We ran PBEsol+SOC on a (110) slab of Fe$_5$CoPt$_4$ (Pmmm, no. 47) (4.3 Å thin film) and found that its surface energy γ is 2.1 J/m2. When Ag$_4$CuAuV$_2$Te$_8$ (I$\bar{4}$m2, no. 119) is calculated with PET-OMat-S (machine-learned potential), the v$_t$ (polycrystal) is 1.116 km/s and the Debye temperature from elastic wave velocities is 117.2 K. We ran r²SCAN on a neutral Si-on-Ge antisite (site 3 of 6) in SnSi7Ge8 (Pmm2) (32-atom cell, from the pure elements) and found that its ΔE$_f$ is 0.0 eV. We ran HSE06 on a Ti substitutional on W in hexagonal tungstic oxide (P6/mmm, no. 191) (11.1% Ti substitution) (remark: doubtful: the moment doesn't fit the electron count, so bands are partly filled on this k-mesh) and found that its theoretical maximum bandgap in the neighbourhood of the Fermi energy is 1.133 eV, its theoretical HOMO-LUMO gap is 0.000 eV, its M$_{tot}$ per cell is 0.999 μB and its maximum local spin moment is 0.396 μB. When WO3 (hexagonal, P6/mmm) is measured, the optical gap is 3.17 eV (nanostructure, hydrothermal nanosheet film grown with 20% ethanol, UV-Vis Tauc plot). We ran HISS on a (110) film of SrCaMgP2 (about 8 Å thick (on the ordered crystal's own axes), with Hg for the outermost Ca) and found that its theoretical smallest direct gap is 1.730 eV. We ran PBEsol+SOC on a (100) slab of YCo$_2$Ga$_2$ (I4/mmm, no. 139) (4.0 Å thin film) and found that its surface energy γ is 1.6 J/m2. We ran r²SCAN on a Br substitutional on Te (site 2 of 2) in scandium monotelluride (ScTe) (P6$_3$/mmc, no. 194) (1 out of 16) and found that its ΔE$_{sub}$ is 0.8 eV. We ran rVV10 on a Zr substitutional on vanadium in vanadium(IV) telluride (VTe$_2$) (P$\bar{3}$m1, no. 164) (1 out of 9) and found that its electronic density of states near the Fermi level (within about 0.4 eV) is 0.750 states/eV per atom, its electron spin polarization in an energy window around E$_F$ is 58.34 %, its M$_{tot}$ per cell is 9.847 μB and its maximum local spin moment is 1.427 μB.